Computed values

When orthorhombic InAl₃AsSb₃ (space group Amm2) is calculated with PBEsol+SOC (remark: without LO-TO splitting), the maximum zone-center phonon frequency (no LO-TO splitting) is 337 cm-1.
We ran PET-OMAD-S (machine-learned potential) on tetragonal CdPb₄SSe₄ (space group I-4m2) (remark: without LO-TO splitting) and found that its maximum zone-center phonon frequency (no LO-TO splitting) is 224 cm-1.
We ran MACE-MPA-0 (machine-learned potential) on trigonal SrIr₂O₆ (space group P-31m) (remark: without LO-TO splitting) and found that its maximum zone-center phonon frequency (no LO-TO splitting) is 568 cm-1.
We ran DFT (PBEsol) on tetragonal AlB₂N₃ (space group I-4m2) (P = 6 GPa) (remark: without LO-TO splitting) and found that its maximum zone-center phonon frequency (no LO-TO splitting) is 1124 cm-1.
When trigonal Hg₄Zn₂S₃Se₃ (space group P3m1) (under biaxial strain of -1.5% in the (0001) plane) is calculated with PET-OMAD-S (machine-learned potential) (remark: without LO-TO splitting), the maximum zone-center phonon frequency (no LO-TO splitting) is 318 cm-1.
We ran HSE06 hybrid DFT on hexagonal YScCTe (space group P-6m2) (remark: without LO-TO splitting) and found that its maximum zone-center phonon frequency (no LO-TO splitting) is 513 cm-1.
When rhombohedral Al₆GaP₄As₃ (space group R3m) is calculated with r2SCAN meta-GGA (remark: without LO-TO splitting), the maximum zone-center phonon frequency (no LO-TO splitting) is 472 cm-1.
When Sr2CaBN3 (space group P4/mmm) is calculated with PET-OMAD-S (machine-learned potential) (remark: without LO-TO splitting), the maximum zone-center phonon frequency (no LO-TO splitting) is 1666 cm-1.
When tetragonal phosphonium bromide (PH₄Br) (space group P4/nmm) is calculated with rVV10 (remark: without LO-TO splitting), the maximum zone-center phonon frequency (no LO-TO splitting) is 2377 cm-1.
When monoclinic SbSeCl (space group C2/m) (under biaxial strain of +2% in the (100) plane) is calculated with rVV10 (remark: without LO-TO splitting), the maximum zone-center phonon frequency (no LO-TO splitting) is 207 cm-1.
We ran r2SCAN meta-GGA on LaSnSbS6 (space group P312) (remark: without LO-TO splitting) and found that its maximum zone-center phonon frequency (no LO-TO splitting) is 341 cm-1.
We ran PET-MAD-S 1.6 (machine-learned potential) on monoclinic Cu₂SnO₂ (space group C2/c) (in the Cu₂PbO₂ lattice) (remark: without LO-TO splitting) and found that its maximum zone-center phonon frequency (no LO-TO splitting) is 543 cm-1.
When rhombohedral SnPb₄Se₂Te₃ (space group R3m) is calculated with r2SCAN meta-GGA (remark: without LO-TO splitting), the maximum zone-center phonon frequency (no LO-TO splitting) is 139 cm-1.
When LiVI3 (space group P63/mmc) is calculated with HSE06 hybrid DFT (remark: not the ground state; without LO-TO splitting), the maximum zone-center phonon frequency (no LO-TO splitting) is 237 cm-1.
We ran DFT (PBEsol) on rhombohedral HgZn₄SSe₄ (space group R3m) (remark: without LO-TO splitting) and found that its maximum zone-center phonon frequency (no LO-TO splitting) is 313 cm-1.
When tetragonal Ti₂Ta₅Mo (space group I4/mmm) is calculated with DFT (PBEsol) (remark: without LO-TO splitting), the maximum zone-center phonon frequency (no LO-TO splitting) is 235 cm-1.
When orthorhombic NbPS (space group Immm) is calculated with optB88-vdW (remark: without LO-TO splitting), the maximum zone-center phonon frequency (no LO-TO splitting) is 401 cm-1.
We ran EAM (force field) on tetragonal ZrTiAg (space group I4mm) (under uniaxial strain of +2% in the [100] direction) (remark: without LO-TO splitting) and found that its maximum zone-center phonon frequency (no LO-TO splitting) is 222 cm-1.
We ran r2SCAN meta-GGA on LaTiTaO6 (space group P-31c) (+1% biaxial strain in the (0001) plane) (remark: without LO-TO splitting) and found that its maximum zone-center phonon frequency (no LO-TO splitting) is 748 cm-1.
We ran r2SCAN meta-GGA on Co2CdGe2 (space group P-3m1) (remark: without LO-TO splitting) and found that its maximum zone-center phonon frequency (no LO-TO splitting) is 314 cm-1.
When InGaMo2O8 (space group P-3m1) is calculated with r2SCAN meta-GGA (remark: without LO-TO splitting), the maximum zone-center phonon frequency (no LO-TO splitting) is 998 cm-1.
We ran DFT (PBEsol) on InAlO3 (space group R3c) (remark: without LO-TO splitting) and found that its maximum zone-center phonon frequency (no LO-TO splitting) is 676 cm-1.
We ran PET-MAD-S 1.6 (machine-learned potential) on WCo (space group Pmma) (+1.5% biaxial strain in the (001) plane, other dimensions held) (remark: without LO-TO splitting) and found that its maximum zone-center phonon frequency (no LO-TO splitting) is 263 cm-1.
We ran DFT (PBEsol) on trigonal Ba₃Al₂ (space group P-3m1) (remark: without LO-TO splitting) and found that its maximum zone-center phonon frequency (no LO-TO splitting) is 174 cm-1.